Task: estimate the PBEsol on r²SCAN geometries result for Li substituting for Ru in amorphous Ru50Zr50 (arithmetic mean over sites) (remark: not checked against measurements; a learned potential made the glass; some hops end in hardly any well; sites were chosen for an easy hop of the host's atom).
Answer: migration energy for exchange with a neighbouring Ru vacancy 0.58 eV